DFT results

* W (wolfram) (No. 229), ordered alloy formed by replacing 1 out of every 16 W atoms with Ca, uncharged W15Ca ordered cell, symmetry Pm-3m, pulled along [100] under uniaxial stress: DFT (PBEsol) true axial stress σt under 13.9% tensile strain 26.7 GPa, true axial stress σt under 15% tensile strain 26.5 GPa, true axial stress σt under 16.2% tensile strain 25.8 GPa, true axial stress σt under 17.5% tensile strain 25.2 GPa
* ZrSi2 (zirconium disilicide) (No. 63), C49, cell axes c < a < b, [010] tensile loading with transverse stresses relaxed to zero: r2SCAN meta-GGA true axial stress σt under 15% tensile strain 17.5 GPa, true axial stress σt under 17.5% tensile strain 18.7 GPa, true axial stress σt under 20% tensile strain 19.0 GPa, true axial stress σt under 22.5% tensile strain 18.4 GPa